DFT results

At the MACE-MPA-0 (machine-learned potential) level, Mg2La2Sb2As [I4/mmm] shows a lowest optical phonon at the zone centre (negative if imaginary) of -102.5 cm⁻¹. According to HSEsol, TiNbSi₂As₂ [P4mm, no. 99] has a lowest optical phonon at the zone centre (negative if imaginary) of 121.8 cm⁻¹. According to SevenNet-0 (machine-learned potential), CdZn4O5 [I4/mmm] has a lowest optical phonon at the zone centre (negative if imaginary) of 66.45 cm⁻¹. According to r2SCAN, Ni₇Ge [P6̄m2, no. 187] (remark: doubtful) has a lowest optical phonon at the zone centre (negative if imaginary) of 113.3 cm⁻¹. At the r2SCAN+D3(BJ) level, C₂H₆N₁₀O₂ [P1̄, no. 2] (at 6 GPa) shows a lowest optical phonon at the zone centre (negative if imaginary) of 68.69 cm⁻¹. According to MACE-MPA-0 (machine-learned potential), Na₂Pt₃O₄ [Immm, no. 71] has a lowest optical phonon at the zone centre (negative if imaginary) of 57.71 cm⁻¹. According to PET-OMat-S (machine-learned potential), Ag₅Ga₃ [C2/m, no. 12] has a lowest optical phonon at the zone centre (negative if imaginary) of 33.14 cm⁻¹. At the PET-OMat-S (machine-learned potential) level, La₆MoO₁₂ [R3̄, no. 148] shows a lowest optical phonon at the zone centre (negative if imaginary) of 89.51 cm⁻¹. According to r2SCAN+D3(BJ), C₂₀H₈Cl₄N₂ [P2₁/c, no. 14] (at 1 GPa) has a lowest optical phonon at the zone centre (negative if imaginary) of 30.83 cm⁻¹. According to PET-OMat-S (machine-learned potential), Ti₄PbSiN₂ [P6̄m2, no. 187] has a lowest optical phonon at the zone centre (negative if imaginary) of 61.05 cm⁻¹. At the PBEsol level, Mg₄Pt₂PdAu [R3̄m, no. 166] shows a lowest optical phonon at the zone centre (negative if imaginary) of 68.16 cm⁻¹. According to r2SCAN, LaGa₂ [P6/mmm, no. 191] (-2.4% biaxial strain in the (11-20) plane) has a lowest optical phonon at the zone centre (negative if imaginary) of 59.96 cm⁻¹. At the PBEsol level, RuGe₄ [P3₁21, no. 152] shows a lowest optical phonon at the zone centre (negative if imaginary) of 73.71 cm⁻¹. According to PET-OMAD-S (machine-learned potential), Cd₂Mg₄Se₃S₃ [P1, no. 1] has a lowest optical phonon at the zone centre (negative if imaginary) of 43.69 cm⁻¹. At the PBEsol level, PdCu2Sn4 [C2/m] shows a lowest optical phonon at the zone centre (negative if imaginary) of 66.24 cm⁻¹. According to SevenNet-l3i5 (machine-learned potential), Fe₆Co₂Pt₃Ni [Amm2, no. 38] has a lowest optical phonon at the zone centre (negative if imaginary) of 34.33 cm⁻¹. At the r2SCAN+D3(BJ) level, HgBr₂ [Cmc2₁, no. 36] (at 3 GPa) shows a lowest optical phonon at the zone centre (negative if imaginary) of 26.06 cm⁻¹. According to SevenNet-0 (machine-learned potential), FeRhPtNi [Pmmm, no. 47] has a lowest optical phonon at the zone centre (negative if imaginary) of 106.5 cm⁻¹. According to MACE-MPA-0 (machine-learned potential), MoCo₂NiSi₅ [Cm, no. 8] has a lowest optical phonon at the zone centre (negative if imaginary) of 120.9 cm⁻¹. According to MACE-MPA-0 (machine-learned potential), La₂Ti₂O₇ [C2/m, no. 12] has a lowest optical phonon at the zone centre (negative if imaginary) of 72.17 cm⁻¹. According to PET-OMat-S (machine-learned potential), RhMgIn₃ [Pm3̄m, no. 221] has a lowest optical phonon at the zone centre (negative if imaginary) of 32.31 cm⁻¹. According to MACE-MPA-0 (machine-learned potential), Ba5Hf4O13 [I4/mmm] has a lowest optical phonon at the zone centre (negative if imaginary) of 42.51 cm⁻¹. At the rVV10 level, BiPTe₃ [R3m, no. 160] shows a lowest optical phonon at the zone centre (negative if imaginary) of -48.45 cm⁻¹. According to PET-OMat-S (machine-learned potential), TiZrCoSi₂ [C2/m, no. 12] has a lowest optical phonon at the zone centre (negative if imaginary) of 125.9 cm⁻¹.